C11b WSi<sub>2</sub> with P substituted on W sites at the (114)[1-10] symmetric tilt grain boundary, in the boundary plane on an W site, 1 solute per 0.82 nm² / r2SCAN meta-GGA (remark: not checked against measurements; the solute relaxes over 1 Å off that site) / solute segregation energy, referenced to a substitutional site in bulk WSi<sub>2</sub> (negative values favour segregation): -2.24 eV